formula  symmetry  case  functional  remark  result
Co₆CaSb₄  P6̄m2, No. 187  neutral Va_Co defect (10-fold site), 33-atom cell  r²SCAN  -  N(E) within ~0.4 eV of EF 0.579 states/eV per atom; spin polarization P close to the Fermi level -25.89 %; net μ_spin per cell 17.75 Bohr magnetons; maximum spin magnetic moment on a single atom 1.383 Bohr magnetons
Fe-langasite Fe₃Sr₃Si₂SbO₁₄  -  Ni_Fe defect, 1 in 6  BEEF-vdW  not the ground state; doubtful: it includes the strain energy of another functional's geometry  substitutional energy 2.00 eV
Mo₂P₃  P6̄m2, No. 187  neutral Va_Mo defect, 35-atom cell, P-rich  LDA  doubtful: it includes the strain energy of another functional's geometry  energy of formation 2.53 eV
AlMnV₄  P4/mmm, No. 123  -  PET-OMat-S (machine-learned potential)  -  elastic stiffness c44 72.52 GPa; Poisson's ratio νH in the Hill approximation 0.347; aggregate compressional wave velocity VP 6.488 km s⁻¹; transverse sound velocity vt of the polycrystalline aggregate 3.143 km s⁻¹; Debye temperature from elastic constants 444.2 K
SnCuSb  F4̄3m, No. 216  Cd_Cu defect, 1 in 8  WC  -  calculated HOMO-LUMO gap 0.000 eV
majindeite (Mo₃Mg₂O₈)  -  Cd_Mg defect (6-fold site), 1 in 4  revTPSS  doubtful: it includes the strain energy of another functional's geometry  substitutional energy 3.59 eV
Sn2Si5CGe6  P1  neutral Cu interstitial, 28-atom cell  r2SCAN+rVV10  -  net μ_spin per cell 1 Bohr magnetons; maximum spin magnetic moment on a single atom 0.114 Bohr magnetons
Sc3AsSe2  C2/m  -  r²SCAN  -  bulk modulus B 87 GPa
Ru₆Mo  -  (001)-oriented film, about 12 Å thick ({210} on the underlying cubic axes), with Ni for the outermost Ru  r²SCAN  -  work function 4.49 eV
Al5NP3As  Imm2  -  rMS-RPBEl  -  heat of formation -0.59 eV atom⁻¹
rock-salt InSe  Fm-3m  Sc substituting for In, 12.5% Sc  r²SCAN  -  a-axis length 5.876 Å; mean dopant-site bond length (CN = 6) 2.754 Å; ΔV_atom/V_atom 0.694 %
Sr2Ir3AgGe4  C222  neutral Ge vacancy (site 1 of 3), 30-atom cell, from the pure elements  PET-MAD-S 1.6 (machine-learned potential)  -  energy of formation 2.15 eV